Simulation summary

At the DFT-PBE level, LiBe2AlS4 (lithium beryllium aluminum sulfide) (space group Pmn21, orthorhombic) shows a theoretical minimum direct band gap of 4.07 eV.
At the r²SCAN+U+rVV10 level, As1 Br5 Mn4 (space group C2, monoclinic) shows a theoretical minimum direct band gap of 2.75 eV.
At the r²SCANh level, dolomite-type barium titanium borate (space group R-3, rhombohedral) shows a theoretical minimum direct band gap of 3.91 eV, a ρ_calc of 4.20 g/cc and a decomposition energy ΔE_d (compound minus competing phases) of -7 meV/atom.
At the r²SCAN+U level, CoPtRh2O6 (cobalt platinum rhodium oxide) (space group R3, rhombohedral) shows a theoretical minimum direct band gap of 1.19 eV.